Calculated properties

Calculations on V_O + H near the interface of o-Hf0.5Zr0.5O2(100) on amorphous SiO2 (z = 1.9 Å into amorphous SiO2, with z = 0 at interface 1) with HSE06 (remark: one site in one model; the passivant doesn't stay bonded at the defect; not checked against measurements) yield a binding energy (positive if bound) relative to interstitial H 2.8 Å into the amorphous SiO2 (Fermi level at mid-gap of orthorhombic Hf0.5Zr0.5O2) of 0.99 eV.